[r2SCAN meta-GGA] GeSn3Zr5 [P63/mcm, no. 193]: enthalpy of formation = -0.8 eV atom⁻¹
[r2SCAN meta-GGA] NbO4Y [P2/c, no. 13]: bulk modulus = 162 GPa
[r2SCAN meta-GGA] CrLa2O6 [C2/c, no. 15]: electron mass parallel to the b-axis = 5.8 m_0, electron effective mass at 7° from the c axis = 16 m_0, me* at 7° from the (100) plane normal = 36 m_0
[r2SCAN meta-GGA] CaMg3Pd2 [P6/mmm, no. 191]: average Bader charge of Ca = 1.36 e, average Bader charge of Mg = 1.32 e, average Bader charge of Pd = -2.66 e
[r²SCAN+rVV10] AgC2N2H4S [P-1, no. 2]: bulk modulus = 24 GPa
[r²SCAN+rVV10] Ag2InScSe4 [I-4, no. 82]: electron DOS effective mass = 0.32 m_0, Nc at 300 K = 4.5e+18 cm^-3, energy separation between the two lowest conduction bands = 0.85 eV, effective mass of holes = 3.2 m_0, hole density-of-states effective mass = 6.9 m_0, valence-band effective DOS at 300 K = 4.5e+20 cm^-3
[r2SCAN meta-GGA] AcCuO4Sr [Cmcm, no. 63]: antiferromagnetic ordering temperature = 441 K, TMF = 837 K, Curie–Weiss temperature = -651 K
[r²SCAN+U] F6Mn4O [P63mc, no. 186]: magnetic moment = 0.0 μ_B/atom